At the PBE0-D3(BJ)//ωB97X-D3(BJ) level, the gas-phase dissociation Si(NHMe) → Si + NHMe (remark: not checked against measurements) shows a bond dissociation energy (BDE) at 0 K of 4.10 eV.
According to CCSD(T)//ωB97X-D3(BJ), the unimolecular gas-phase decomposition of GeF3(OH) to GeF3 + OH (remark: not checked against measurements) has a bond dissociation energy (BDE) at 0 K of 4.57 eV.
At the B2GP-PLYP-D3(BJ)//ωB97X-D3(BJ) level, the gas-phase dissociation AlMe2Et → AlMeEt + CH3 (remark: not checked against measurements) shows a bond dissociation energy (BDE) at 0 K of 3.43 eV.
At the PBE0-D3(BJ)//ωB97X-D3(BJ) level, gas-phase H2CS fragmenting into CH2 and atomic sulfur (remark: not checked against measurements) shows a bond dissociation energy (BDE) at 0 K of 5.47 eV.